Computed values

Compound; Symmetry; Case; Method; Remark; Result
β-Si3N4; P63/m; Hf on Si's site next to Si on N's site, charge -2, spin 1/2, on the N site with 3 Si at a mean 1.74 Å, about C1 symmetry, nucleus: Si with 1 N at 2.21 Å and 2 Si at 2.39 to 2.46 Å, part of the defect and with the most spin; HSE06 hybrid DFT; -; "spin density integrated over the atom's Voronoi cell 0.312 electrons; PAW-sphere s spin population of the atom 0.003 electrons; net p-electron spin within the atom's projector augmented-wave sphere 0.146 electrons; d contribution to the site's PAW-sphere spin magnetisation 0.001 electrons"
layered hexagonal (held flat) Al0.67Sc0.33N with Zn on 2.08% of the cation sites and Si on 2.08% of the cation sites; -; stress-free, one quasi-random Al30Sc16SiZnN48 cell; DFT (PBEsol); not checked against measurements; "a-axis length 3.434 Å; c 4.269 Å"
hafnia (HfO2); #29; W dopant on a Hf site, charge 0, spin 1, about C1 symmetry, nucleus: O with 1 W at 2.10 Å and 3 Hf at 2.15 to 2.25 Å, 2.1 Å from the atom with the most spin; DD-PBE0 on HSE06 geometries; the electron may be partly the host's own; "isotropic hyperfine parameter a for ¹⁷O 1.03 MHz; axial component of the ¹⁷O hyperfine tensor, (A∥ − A_iso)/2 2.00 MHz; CQ(¹⁷O) 1.64 MHz; spin density integrated over the atom's Voronoi cell 0.063 electrons"
Cl substituting for Co at the coincidence interface of Si-terminated CoSi2(111) with bcc Ta(110); -; one solute atom per 1.22 nm², matched at 5:8 surface cells, rotated by 24.7°, Ta strained by 0.5% and -1.5%; r2SCAN meta-GGA; "not checked against measurements; an idealized interface, with no sites tried inside the Ta; the solute relaxes over 1 Å off that site"; minimum segregation energy over all sites, relative to a substitutional site in bulk CoSi2 (negative if bound) -0.69 eV
3C-silicon carbide; #216; Sc dopant on a Si site, 3C polytype, charge 0, spin 1/2, about C3v symmetry, nucleus: Si with 4 C at 1.88 to 1.89 Å, 3.57 Å from the atom with the most spin, mean of 3 alike; HSE06 hybrid DFT; the isotropic part lacks core polarization; "A_iso(²⁹Si) 0.91 MHz; anisotropic part b of the silicon-29 hyperfine interaction (where A∥ = a + 2b) -0.21 MHz"
elementary step Al(CH3)3* + RuF5* → Al(CH3)3F* + RuF4* on Al/Ru-terminated RuAl(110); -; -; RPBE//rev-vdW-DF2; only an estimate, as no saddle converged; reaction barrier referenced to the separately adsorbed reactants 1.02 eV
1T-SnS2-monolayer-supported Mn2 cluster; -; lowest form found, including any reaction with the surface; r2SCAN+rVV10; "an atom lies within the surface; it reacts with the surface, and a lower structure may well be missing"; "d_min(Mn-Mn) in the cluster 2.63 Å; nearest-neighbor distance to a surface S atom 2.26 Å; sum of the Bader charges of the cluster atoms 1.91 e; total Hirshfeld spin moment of the cluster 1.4 μ_B; cluster/support interaction energy with the isolated cluster kept at its adsorbed geometry (positive for attraction) 6.14 eV"
ZnTe; F-43m; in shear on (111) along [11-2], other stresses relaxed; DFT (PBEsol); "not checked against measurements; another distortion may set in much earlier"; critical engineering shear strain at the stress peak 42 %
2H-MoSe2 (P63/mmc) with P on 1% of the Se sites (3.2×10²⁰ cm⁻³); -; bulk layered crystal, periodic array of neutral dopants, at the undoped r2SCAN+rVV10 lattice, no spin-orbit coupling; TASK on r2SCAN+rVV10 geometries; not checked against measurements; "dopant-induced energy shift of the lowest-lying state split from the valence-band edge -0.390 eV; VBM spectral weight (lowest split component) 9 %; ΔE on doping of the 2nd-lowest split VBM level 0.072 eV; share of the valence-band-edge spectral weight in the second-lowest split level 90 %"
the reaction Ti(N(CH3)2)2Cl2* → Ti(N(CH3)2)Cl2* + N(CH3)2* on Al-terminated γ-TiAl(110) precovered with 7.3 Cl per nm²; -; 1.37 nm² cell; rev-vdW-DF2; "the layer has a lower arrangement that the search missed; the surface itself rearranges; counts from the reactant's rearranged layer; the top may be too high, as its layer is in a higher form than the reactant's; the search may have missed a lower arrangement of the layer; may include a further rebuilding of the surface; the layer is metastable"; "dTS(Ti-N), breaking bond 3.30 Å; absolute value of the transition-state imaginary frequency, frozen slab 68 cm-1; total net Bader charge of the adsorbed species in the TS geometry -1.07 e; ΔE_ZPE‡ for the forward reaction 0.03 eV"
amorphous In-Ga oxide (In:Ga = 2:1); -; "O atom (bonded to 4 In; 2.65 Å from the defect) at interstitial H (charge -1; as H on metal; nearest metals In at 1.8 Å, In at 1.9 Å, In at 2.9 Å, In at 3.0 Å and Ga at 3.7 Å)"; HSE06 on r2SCAN geometries; "such values missed their lab check; a learned potential made the glass; usually not the lowest form at this charge"; electric quadrupole coupling constant C_Q of the O-17 nucleus -2.16 MHz
a-In–Ga–Zn–O with cation ratio In:Ga:Zn = 1:3:2; -; "O atom (bonded to 1 Ga and 2 Zn; 2.64 Å from the defect) at an O vacancy with one H 2.2 Å away (charge -1; as H on metal; the missing O was bonded to 3 Ga; the metals nearest to the vacant site are Ga at 1.6 Å, Ga at 1.6 Å, Ga at 2.5 Å, Ga at 3.2 Å and Ga at 3.3 Å)"; r2SCAN meta-GGA; "such values missed their lab check; a learned potential made the glass; metals trap two of the electrons, and in HSE06 such forms are almost never as stable as charge +1"; "electric quadrupole coupling constant C_Q of the O-17 nucleus 4.99 MHz; ηQ 0.64"
a-In–Ga–Zn–O with cation ratio In:Ga:Zn = 1:4:1; -; "O atom (bonded to 3 Ga and 1 Zn; 3.29 Å from the defect) at interstitial H (charge +1; as a hydroxyl; nearest metals Ga at 2.3 Å, Zn at 2.4 Å, Zn at 2.4 Å, Ga at 2.7 Å and Ga at 3.0 Å)"; HSE06 on r2SCAN geometries; "such values missed their lab check; a learned potential made the glass"; electric quadrupole coupling constant C_Q of the O-17 nucleus -2.73 MHz
wurtzite-phase Ga0.67Sc0.33N (0001) layer between two grounded Hf (0001) contacts; -; 8 cation planes thick, ordered alloy with zigzag chains of the rarer cation, hcp Hf strained to fit the film, single domain, at the interface that the polarization points away from; r2SCAN+rVV10; "not checked against measurements; an interface reacted; the film reconstructed here"; "distance between the film's outermost cation plane and the first electrode plane 2.33 Å; rumpling of the electrode's first atomic plane 0.09 Å; σ_Bader (electrode half next to the interface) 22.06 e/nm²; mean Bader charge q_Bader of the film's outermost N -1.88 e; Δz_max of the film's N beyond its outermost cations 3.57 Å"
a-In–Ga–Zn–O with cation ratio In:Ga:Zn = 3:1:1; -; "O atom (bonded to 3 In and 1 Zn; 3.63 Å from the defect) at an O vacancy holding one H (charge -1; as H on metal; the missing O was bonded to 2 In and 2 Zn; nearest metals Zn at 1.8 Å, Zn at 1.9 Å, In at 2.1 Å, In at 2.6 Å and Zn at 3.7 Å)"; LAK on r2SCAN geometries; "such values missed their lab check; a learned potential made the glass; it may ionize in a larger cell; metals trap two of the electrons, and in HSE06 such forms are almost never as stable as charge +1"; electric quadrupole coupling constant C_Q of the O-17 nucleus 1.40 MHz
the second transition state in the aqueous cleavage of the Si-O bond of Si(OH)2-O in the ring Si(OH)2O(SiH2O) (a cluster model of strained SiO2) by H2F3⁻; -; "3 further explicit waters, etchant at 1 mol/L, associative path; at this point: Si-O breaks and H transfer"; ωB97M-V/SMD//B3LYP-D4; -; "Si-O WBO (bond to leaving group) 0.34; partial charge on the central Si from IAO population analysis 1.92 e; intrinsic atomic orbital (IAO) charge of the departing oxygen -0.96 e"
scandium trialuminide (Al3Sc); #221; vacancy–B defect pair (V_{Sc}–B_{i}); DFT (PBEsol); not checked against measurements; "formation energy above that of the most favorable B site, at the Al-rich extreme where the formation energy of a native defect falls to zero 0.03 eV; formation energy above that of the most favorable B site, at the Sc-rich extreme where the formation energy of a native defect falls to zero 2.56 eV; formation energy relative to the most stable B site, at the midpoint of the chemical potential range 1.30 eV"
Al-terminated θ-CuAl2(110) / 7 atomic planes of Ti-terminated rock-salt TiN(111) / Al-terminated θ-CuAl2(110) junction; -; listed from the bottom up, matched at 7:19:7 surface cells, strained by up to 1.8%, each crystal's close-packed rows turned from the last one's by 10° then 10°; PBEsol + Landauer transport; "the same calculation in r2SCAN missed its lab check on sharp joins of pure metals; an idealized interface; a lead's crystal is distorted beside the interface; may not be converged"; RA product 4.57 fΩ m²
non-crystalline In-Zn oxide of metal composition In:Zn = 1:2; -; "O atom (bonded to 2 In and 2 Zn; 3.76 Å from the defect) at interstitial H (charge +1; as a hydroxyl; nearest metals Zn at 2.4 Å, Zn at 2.4 Å, Zn at 2.5 Å, Zn at 2.6 Å and In at 2.6 Å)"; r2SCAN meta-GGA; "not checked against measurements; a learned potential made the glass; without the cell's charged background, about 0.2 eV higher per unit of positive charge; with the core hole its sign may differ"; "initial-state O 1s core-level binding energy shift relative to the O average in the defect-free film 0.32 eV; initial-state contribution to the O 1s binding energy shift, referenced to the same atom with no defect present 0.12 eV"
AlN(0001) carrying 0.75 F per outermost Al atom, with 2.0 N/nm² each replaced by 3 F; -; reaction N(surface) + 3/2 F2(g) → 3 F(surface) + 1/2 N2(g), 1.00 nm² cell; HSE06//r2SCAN+rVV10; "not checked against measurements; a rebuilt layer, which a real surface needn't reach; the polar slab has an unscreened field"; mean energy change of the reaction on going from zero to this coverage -11.73 eV
gas-phase dissociative ionization e⁻ + Ti(OtBu)4 → Ti(OtBu)3⁺ + OtBu + 2 e⁻; -; -; r2SCAN-D4//ωB97X-D3(BJ); not checked against measurements; reaction threshold energy from thermochemistry at 0 K 10.23 eV
ruthenium metal (Ru); #225; in tension along [211], other stresses relaxed; r2SCAN meta-GGA; past the first instability in r2SCAN; "length of the most stretched Ru–Ru bond at 20% tensile strain 3.064 Å; length of the most stretched Ru–Ru bond at 21.2% tensile strain 3.090 Å; length of the most stretched Ru–Ru bond at 22.5% tensile strain 3.115 Å"
H/InN(0001); -; reaction InCH3(g) + H* → InH(CH3)* (insertion in a surface bond) at a surface In atom, H on three top atoms in four, 1.30 nm² cell; r2SCAN+rVV10; not checked against measurements; adsorption energy prior to reaction, negative for binding -2.39 eV
dissociation of adsorbed AlI3 into AlI2* and I* on the Al/Ir-terminated (110) surface of IrAl at an I precoverage of 4.9 nm⁻²; -; 1.02 nm² cell; optB88-vdW//rev-vdW-DF2; the same calculation in rev-vdW-DF2 missed its lab check on clean surfaces' barriers; "forward activation barrier from the adsorbed reactant 0.48 eV; ΔETS relative to the clean surface (gas-phase reference for both) 2.61 eV"
rutile germania; #136; Hg dopant on a Ge site, charge -2, atom: O with 2 Ge at 1.79 to 1.80 Å and 1 Hg at 2.19 Å, 2.2 Å from the defect; PBEsol ΔSCF on r2SCAN geometries; such values missed their lab check; EB(O 1s) − EB(O 1s, perfect crystal) -1.70 eV
V_O–H complex near the a-Al2O3/β-Ga2O3(-201) interface; -; 6.0 Å into the β-Ga2O3 from interface 1; HISS; "one site in one model; the passivant doesn't stay bonded at the defect; its depth differs with its charge; not checked against measurements"; "binding energy (positive if bound) relative to a free H atom (Fermi level at the VBM of β-Ga2O3) 5.56 eV; binding energy (positive if bound) relative to a free H atom (Fermi level at mid-gap of β-Ga2O3) 2.88 eV"
fluorinated (111) surface of bixbyite Y2O3 (9.3 F per nm²); -; etch step *YF3 + *O + HF(g) + H2O(g) → *YF3-F + *O-H + H2O(g) (HF splitting its H-F bond over YF3 and O, with H2O as the proton's relay), 1.94 nm² cell; HSE06-D3(BJ)//r2SCAN+rVV10; "not checked against measurements; the surface has many forms, and lower ones may exist"; "ΔE_ads of the co-adsorbed reactant pair (negative if favorable) -1.42 eV; ΔE (separated reactants → separated products) -0.16 eV; energy of the adsorbed products relative to the separated reactants -0.99 eV"
N2O* → NO* + N* on Ir(111) precovered with 2.9 CH2CHCH2/nm²; -; 1.03 nm² cell; RPBE//rev-vdW-DF2; not checked against measurements; reaction energy with each species adsorbed separately -1.05 eV
OH-terminated α-cristobalite SiO2(101) with 4.9 OH nm⁻² as single silanols; -; "reaction Zr-O-H* + LaCp3 → Zr-O-La(C5H5)2* + CpH (next cycle's ligand exchange; following O-H* + ZrCl4 → O-ZrCl3* + HCl and then O-ZrCl3* + H2O → O-ZrCl2(OH)* + HCl and then O-ZrCl2(OH)* + H2O → O-ZrCl(OH)2* + HCl and then O-ZrCl(OH)2* + H2O → O-Zr(OH)3* + HCl; the grafted Zr is bonded to one O and one OH of the surface), 1.63 nm² cell"; transition-state theory on rev-vdW-DF2//r2SCAN+rVV10; "r2SCAN+rVV10 missed its lab check on barriers; the products lie above the transition state"; "log10 of the first-order rate constant in s⁻¹ for barrier crossing from the adsorbed state at 100 °C 7.0; log10 of the first-order rate constant in s⁻¹ for barrier crossing from the adsorbed state at 200 °C 8.3; log10 of the first-order rate constant in s⁻¹ for barrier crossing from the adsorbed state at 300 °C 9.1; log10 of the first-order rate constant in s⁻¹ for barrier crossing from the adsorbed state at 400 °C 9.7"
pristine Mo(110); -; O atom (bonded to H and Si, and to Mo of the surface) of intact adsorbed SiMe3(OH), coverage 0.89 per nm²; r2SCAN on r2SCAN+rVV10 geometries; -; "O Bader charge (ground state) -1.49 e; Bader charge on core-ionised O, counting the hole's positive charge -1.06 e; core-hole-induced increase in the adsorbate's Bader electron count (overestimates CT) 0.47"
amorphous Ga-Zn oxide (Ga:Zn = 1:5); -; "O atom (bonded to 4 Zn; 3.35 Å from the defect) at an O vacancy (charge +2; the missing O was bonded to 1 Ga and 2 Zn; nearest metals Ga at 1.8 Å, Zn at 2.1 Å, Zn at 2.5 Å, Zn at 3.2 Å and Zn at 3.6 Å)"; r2SCAN meta-GGA; "not checked against measurements; a learned potential made the glass; without the cell's charged background, about 0.2 eV higher per unit of positive charge; with the core hole its sign may differ"; "initial-state O 1s core-level binding energy shift relative to the O average in the defect-free film -0.05 eV; initial-state contribution to the O 1s binding energy shift, referenced to the same atom with no defect present 0.18 eV"
diamond cubic silicon; -; Se–N defect pair (Se_{Si}–N_{Si}), charge 0, spin 1/2, about C3v symmetry, nucleus: Si with 1 N at 1.83 Å and 3 Si at 2.36 to 2.43 Å, 4.62 Å from the atom with the most spin, mean of 3 alike; HSE06 hybrid DFT; "the cell is far too small for this state; sensitive to the k-mesh; rough, as it's sensitive to the k-mesh; the isotropic part lacks core polarization"; "²⁹Si HFC Axx (principal value of smallest magnitude) -3.11 MHz; ²⁹Si A-tensor principal component of second-largest magnitude -3.31 MHz; largest-magnitude principal component of A(²⁹Si) -6.54 MHz"